{"compound": "MnFeNi6", "space_group": "P4/mmm", "method": "SevenNet-l3i5 (machine-learned potential)", "formation enthalpy [eV per atom]": -0.1}
{"compound": "Ba2ZrSnO6", "space_group": "Fm-3m", "method": "SevenNet-0 (machine-learned potential)", "cell volume per atom [Å³/atom]": 15}
{"compound": "Ta3Nb3Ga2", "space_group": "Pmm2", "method": "MACE-MPA-0 (machine-learned potential)", "lowest optical phonon frequency at Γ (imaginary shown as negative) [1/cm]": 50.24}
{"compound": "CoNi2Ru", "space_group": "P3m1", "method": "DFT-r2SCAN", "net spin moment [μB per atom]": 0.8}
{"compound": "alpha-gallium", "system": "-2.4% uniaxial strain along [010]", "method": "DFT-r2SCAN", "average DOS within approximately ±0.2 eV of the Fermi level [states/eV per atom]": 0.212}
{"compound": "BiLi2NbS6", "space_group": "R-3", "system": "on the lattice of Li2TaNbS6", "method": "DFT-PBEsol", "average DOS within approximately ±0.2 eV of the Fermi level [states/eV per atom]": 0.551}
{"compound": "ordered Sn0.2Si0.8C", "space_group": "R3m", "method": "PET-MAD-S 1.6+D3(BJ) (machine-learned potential)", "compression modulus [GPa]": 199}
{"compound": "ordered W0.75Mo0.25S2", "space_group": "P-6m2", "method": "GFN1-xTB (tight binding)", "cell volume per atom [Å³/atom]": 17}
{"compound": "Ni2Pd", "space_group": "Immm", "method": "DFT-PBE", "cell volume per atom [Å³/atom]": 13}
{"compound": "GeLiPt2", "space_group": "Fm-3m", "method": "DFT-r2SCAN", "cell volume per atom [Å³/atom]": 14}
{"compound": "Co3Ni2Pd5", "space_group": "P3m1", "system": "at 7.5 GPa", "method": "DFT-r2SCAN", "average DOS within approximately ±0.2 eV of the Fermi level [states/eV per atom]": 1.090, "spin polarization ratio near the Fermi energy [%]": -69.01, "highest spin moment of any atom [Bohr magnetons]": 2.191}
{"compound": "Ti2CN", "space_group": "C2/m", "system": "R-3m order", "method": "DFT-PBE", "average DOS within approximately ±0.4 eV of the Fermi level [states/eV per atom]": 0.313}